First-principles data

crystal & symmetry & method & result \\
\hline
InVO₄ & I4₁/a & r2SCAN & Hill shear modulus 42.71 GPa; VRH Young's modulus 118.0 GPa; second-order elastic constant C11 283.2 GPa; second-order elastic constant C12 154.7 GPa; second-order elastic constant C13 121.4 GPa; second-order elastic constant C33 187.2 GPa \\
Li₂CdSiTeSe₃ & Cm & HSE06 & Hill shear modulus 16.01 GPa; VRH Young's modulus 41.70 GPa; excess enthalpy over a mechanical mixture of I4̄2m Li₂CdSiSe₄ and I4̄2m Li₂CdSiTe₄ 7.542 meV/atom; Hill-averaged Poisson ratio 0.303; longitudinal wave speed c_L in a polycrystal 3.654 km/s; polycrystalline transverse sound velocity 1.944 km/s \\
BaNiSb & P2₁3 & MACE-MPA-0 (machine-learned potential) & Hill shear modulus 14.88 GPa; VRH Young's modulus 40.45 GPa; second-order elastic constant C11 64.97 GPa; second-order elastic constant C12 39.46 GPa; second-order elastic constant C44 16.49 GPa; Hill-averaged Poisson ratio 0.359 \\
TaVFe2P2 & Pmn21 & PET-OMat-S (machine-learned potential) & Hill shear modulus 133.9 GPa; VRH Young's modulus 339.5 GPa; highest phonon frequency at q = 0 for the cell used in the calculation 431.7 cm⁻¹; excess enthalpy over a mechanical mixture of Pnma VFeP and Pnma TaFeP 8.772 meV/atom; Hill-averaged Poisson ratio 0.268; longitudinal wave speed c_L in a polycrystal 6.749 km/s \\